Simulation summary

Crystal & Symmetry & Method & Remark & Final-state energy E_FS for N2 dissociation (adjacent fragments, RPBE) [eV] \\
\hline
(110) orthorhombic Li4CaZn surface & No. 65 & RPBE & on the LiCa side of (110), next to Ca, Li and Zn & -1.67 \\
(001) tetragonal ScCoSi surface & No. 129 & RPBE & on (001), next to Co, Sc and Si & -1.36 \\